First-principles data

With GGA-PBEsol, we obtain for rhombohedral MgHg₃ZnTe₅ [R3m, No. 160] (ε_[112̄0] = +1.2%, uniaxial) (remark: without LO-TO splitting) a highest-frequency Γ mode without LO–TO splitting of 257 cm-1. With PET-OMAD-S (machine-learned potential), we obtain for monoclinic CdZn₂SeTe₂ [P2, No. 3] a cell volume per atom of 25 Å³/atom. Calculations on ZnAsS3 [C2/m] with HSE06+D3(BJ) yield a compression modulus of 40 GPa. With r²SCAN, we obtain for Hf6PtAl2 [P-62m] (at 4 GPa) a cell volume per atom of 20 Å³/atom. Calculations on orthorhombic Cd₂SSe [Pmm2, No. 25] with SCAN yield a calculated band-gap energy of 1.1 eV. Calculations on trigonal GeBi₄Te₇ [P3̄m1, No. 164] (ε_[112̄0] = -2.4%, uniaxial) with GFN1-xTB (tight binding) yield a strain energy per atom of 1.931 meV atom⁻¹ and an applied uniaxial stress (σ > 0 for tension) of -0.902 GPa. With HSE, we obtain for Nb2Mo2CN2 [Imm2] an E_form of -0.6 eV/atom. With r²SCAN, we obtain for Fe6SnGe [P4/mmm] (remark: without LO-TO splitting) a highest-frequency Γ mode without LO–TO splitting of 285 cm-1. With r²SCAN, we obtain for In4PSb3 [R3m] a D(E) averaged from about 0.2 eV below to about 0.2 eV above E_F of 0.037 states/eV per atom. With GGA-PBEsol, we obtain for tetragonal NaLiSeO₄ [I4̄, No. 82] an effective mass of electrons of 0.67 m0. With r²SCAN, we obtain for monoclinic Nb₄VW₃Al₄ [P2/m, No. 10] a D(E) averaged from about 0.4 eV below to about 0.4 eV above E_F of 0.654 states/eV per atom, a highest zone-center phonon frequency of the computed cell of 520.3 cm-1 and an enthalpy of mixing ΔH_mix from the Imma end members NbVAl and NbWAl of -8.676 meV atom⁻¹. Calculations on tetragonal K₂InH₅ [P4/mmm, No. 123] with BLYP yield a hole conductivity effective mass (directional harmonic mean) of 0.778 m0.